compound & symmetry & theory & result \\
\hline
Bi$_2$CaSr & P4/mmm & r2SCAN+rVV10 & mean Sr Bader volume 20.4 Å^3; mean Ca Bader volume 16.3 Å^3; mean Bi Bader volume 46.1 Å^3 \\
C16H14N4O2 & P-1 & r2SCAN+rVV10 & mean C Bader volume 10.2 Å^3; mean H Bader volume 5.6 Å^3; mean O Bader volume 16.8 Å^3; mean N Bader volume 13.9 Å^3 \\
Fe2Co2Pt3 & Cmmm & r2SCAN & mean Fe Bader volume 10.3 Å^3; mean Co Bader volume 10.1 Å^3; mean Pt Bader volume 17.5 Å^3 \\
Ni$_{16}$Cr$_6$Si$_7$ & Fm$\bar{3}$m & r2SCAN & mean Cr Bader volume 11.8 Å^3; mean Ni Bader volume 11.8 Å^3; mean Si Bader volume 10.9 Å^3 \\
PbSrTeO$_6$ & P$\bar{3}$1c & r2SCAN & mean Sr Bader volume 18.0 Å^3; mean Pb Bader volume 14.3 Å^3; mean Te Bader volume 8.6 Å^3; mean O Bader volume 16.0 Å^3 \\
PaNiBiO$_6$ & P312 & r2SCAN+U & mean Bi Bader volume 12.3 Å^3; mean Ni Bader volume 8.7 Å^3; mean Pa Bader volume 15.9 Å^3; mean O Bader volume 13.3 Å^3 \\
C$_9$H$_{14}$CuF$_3$O$_3$S & P$\bar{1}$ & r2SCAN+rVV10 & mean Cu Bader volume 13.3 Å^3; mean H Bader volume 6.6 Å^3; mean C Bader volume 7.9 Å^3; mean O Bader volume 16.3 Å^3; mean S Bader volume 4.9 Å^3; mean F Bader volume 15.2 Å^3 \\
Ta$_3$B$_4$ & Immm & r2SCAN & mean Ta Bader volume 12.3 Å^3; mean B Bader volume 8.8 Å^3 \\
Ru$_2$V$_3$Nb & Cmmm & r2SCAN & mean Nb Bader volume 15.6 Å^3; mean V Bader volume 10.3 Å^3; mean Ru Bader volume 18.6 Å^3 \\
OsMgO$_4$ & Cmmm & r2SCAN & mean Mg Bader volume 4.7 Å^3; mean Os Bader volume 10.4 Å^3; mean O Bader volume 12.5 Å^3 \\
Al$_2$ZnTi$_5$ & I4/mmm & r2SCAN & mean Ti Bader volume 13.8 Å^3; mean Zn Bader volume 21.1 Å^3; mean Al Bader volume 19.3 Å^3 \\
Ga$_3$Rh$_4$Cr & R$\bar{3}$m & r2SCAN & mean Cr Bader volume 9.9 Å^3; mean Rh Bader volume 16.5 Å^3; mean Ga Bader volume 11.0 Å^3 \\
K2CdI2Br2 & Ama2 & r2SCAN+rVV10 & mean K Bader volume 22.7 Å^3; mean Cd Bader volume 21.0 Å^3; mean I Bader volume 52.6 Å^3; mean Br Bader volume 40.9 Å^3 \\
MnNi12Ge3 & P4/mmm & r2SCAN & mean Mn Bader volume 10.0 Å^3; mean Ni Bader volume 10.9 Å^3; mean Ge Bader volume 12.4 Å^3 \\
C$_4$H$_4$ClN$_3$ & P2$_1$/c & r2SCAN+rVV10 & mean C Bader volume 8.3 Å^3; mean H Bader volume 4.6 Å^3; mean N Bader volume 16.1 Å^3; mean Cl Bader volume 29.7 Å^3 \\
K$_2$IF & P4/nmm & r2SCAN+rVV10 & mean K Bader volume 21.2 Å^3; mean I Bader volume 60.0 Å^3; mean F Bader volume 17.6 Å^3 \\